Simulation summary

HfZrAuAg (P4mm) / DFT-r2SCAN / resistivity times mean free path, ρλ (in the basal plane) 13.20 10⁻¹⁶ Ω m² / resistivity times mean free path, ρλ (along c) 17.56 10⁻¹⁶ Ω m²